First-principles data

1. Y$_3$RuAl$_3$Ge$_2$ (yttrium ruthenium aluminum germanide) [P$\bar{6}$2m, no. 189]: GGA-PBE mass per unit volume 5.49 g cm⁻³, E$_{hull}$ (compound itself excluded from the hull) -24 meV atom⁻¹, cohesive energy per atom 4.92 eV atom⁻¹, density of states at the Fermi energy 0.35 per eV per atom
2. CoMnS$_2$ (cobalt manganese sulfide) [Pmc2$_1$, no. 26]: HSE06 hybrid DFT calculated electronic band gap 1.98 eV
3. Ac$_2$NiMnO$_6$ (actinium nickel manganese oxide) [Fm$\bar{3}$m, no. 225], transition: Curie: r²SCAN+U fit to orders, Monte Carlo Curie temperature from energy mapping 348 K
4. GdRh$_3$Se (gadolinium rhodium selenide) [Pm$\bar{3}$m, no. 221]: r2SCAN meta-GGA mass per unit volume 9.36 g cm⁻³, E$_{hull}$ (compound itself excluded from the hull) 622 meV atom⁻¹, cohesive energy per atom 4.82 eV atom⁻¹, density of states at the Fermi energy 1.04 per eV per atom
5. Ca$_2$LaAg$_2$ intermetallic [P4/mbm, no. 127]: r2SCAN meta-GGA calculated electronic band gap 0.00 eV
6. Fe$_3$GeH [Pm$\bar{3}$m, no. 221]: GGA-PBE maximum local moment m$_{max}$ 1.66 μB, magnetisation μ$_{0M}$ 1.27 T, spin polarization ratio at the Fermi energy (absolute value) 76 %, energy change from FM to the most stable non-FM ordering 22 meV per magnetic atom
7. SrLaAu$_2$Si$_2$ (strontium lanthanum gold silicide) [P$\bar{6}$m2, no. 187], NSP calculation: r2SCAN meta-GGA G 37 GPa, Young's modulus E 96 GPa
8. CaO (calcium oxide): r2SCAN meta-GGA r2SCAN-calculated ε$_{inf}$ 3.52 [expt.: electronic permittivity 3.33 (rocksalt)]
9. CsLiCoF4 [F-43m]: r2SCAN meta-GGA magnetic moment per atom 0.43 μB/atom
10. Ti6CuZn2 [I4/mmm]: r2SCAN meta-GGA E$_{form}$ -0.16 eV atom⁻¹
11. Zn2B2O5 [P-1]: r2SCAN meta-GGA magnetic moment per atom 0.00 μB/atom
12. NaAgF$_3$ (sodium silver fluoride) [Cc, no. 9]: HSE06 hybrid DFT average volume per atom 14.9 Å³/atom